{"compound": "Sn2ZrS4Se2", "space_group": "Cm, No. 8", "system": "+0.75% equibiaxial strain in (010)", "method": "r2SCAN+D3(BJ)", "minimum optical phonon frequency ω_min at the Γ point (imaginary modes negative) [cm⁻¹]": 40.88}
{"compound": "CuNi4AlP", "space_group": "P4/mmm", "method": "PBEsol", "minimum optical phonon frequency ω_min at the Γ point (imaginary modes negative) [cm⁻¹]": 150.3, "phonon-limited in-plane resistivity ρab at 300 K [micro-ohm cm]": 11.82, "e-ph resistivity at 300 K (I ∥ c) [micro-ohm cm]": 7.165, "λep": 0.196, "electron mean free path at 300 K [nm]": 13.34}